Computed values

## R-3m LiPb(11-20) on Ia-3 In2O3(110)
r²SCAN+rVV10 results
remark: this method failed a lab check: work of separation
interfacial work of separation: 1.78 J m-2

## P63/mmc BN(0001) on Pnna BiNbO4(110)
r²SCAN+rVV10 results
interfacial work of separation: 0.24 J m-2
shortest nearest-neighbour distance across the interface: 2.52 Å
interface dipole: 0.03 eV

## pyrochlore La₂Zr₂O₇(110)/cubic FeSi(110) interface
r²SCAN+rVV10 results
interfacial work of separation: 1.05 J m-2
shortest nearest-neighbour distance across the interface: 1.65 Å
interface dipole: -2.10 eV

## orthorhombic Sr₂Si(001)/trigonal La₂O₂S(011̄1) interface
r²SCAN+rVV10 results
interfacial work of separation: 0.64 J m-2
shortest nearest-neighbour distance across the interface: 2.39 Å
interface dipole: -0.13 eV